First-principles data

Calculations on a neutral Mg atom on Ga's site in H-covered 2×2 GaN(0001) with adsorbed N adatoms (1.05 nm² simulation cell) with r²SCAN+rVV10 (remark: the dopant has lost some of that site's bonds; the polar slab has an unscreened field) yield a mean length of the Mg atom's bonds to the host (in the top atomic layer (a site that bears an adatom)) of 2.02 Å.